Simulation summary

Within r2SCAN-D4//ωB97X-D3(BJ), the gas-phase silylation Pt(CH3)2(cod) + Si2Cl6 → Pt(SiCl3)(CH3)(cod) + SiCl3CH3 (cod: 1,5-cyclooctadiene) (remark: not checked against measurements; part of the path wasn't followed, so the barrier may be higher) is found to have a transition-state enthalpy at 298 K (relative to the separated reactants, singlet path, step 2 of 2) of -12.7 kJ/mol.

Within PBE0-D3(BJ)//ωB97X-D3(BJ), oxygen atom transfer between RuH2(PF3)3 and N2O to give RuH2(O)(PF3)3 and N2 in the gas phase (remark: the same calculation in ωB97M-V missed its lab check on activation energies; a far lower saddle may exist) is found to have a transition-state enthalpy at 298 K (relative to the separated reactants, triplet path, step 2 of 2) of 142.0 kJ/mol.

the gas-phase reaction Ru(C2H5)Cp(CO)2 + Si(OH)(OSiH3)3 → Ru(C2H5)(OH)(CO)2 + Si(OSiH3)3(cyclo[CHCHCHCHCH]) (second reactant: a molecular model of a lone silanol; surface modeled: silica) was studied in r2SCAN-D4//ωB97X-D3(BJ) (remark: not checked against measurements; another of the model's groups binds in the highest saddle, which may lie too low), where its transition-state enthalpy at 298 K (relative to the separated reactants, singlet path, step 2 of 2) equals 161.8 kJ/mol.

Within r2SCAN-D4//ωB97X-D3(BJ), the gas-phase ligand exchange Ru(C2H5)Cp(CO)2 + SiH2I2 → RuCpI(CO)2 + SiH2ICH2CH3 (remark: not checked against measurements; DFT didn't confirm the whole path; part of the path wasn't followed, so the barrier may be higher) is found to have a transition-state enthalpy at 298 K (relative to the separated reactants, singlet path) of 147.1 kJ/mol.

Within r2SCAN-D4//ωB97X-D3(BJ), the gas-phase oxygen transfer Cu(acac) + N2O → CuO(acac) + N2 (acac: acetylacetonate) (remark: the same calculation in ωB97M-V missed its lab check on activation energies; a far lower saddle may exist) is found to have a transition-state enthalpy at 298 K (relative to the separated reactants, triplet path, step 2 of 2) of 39.4 kJ/mol.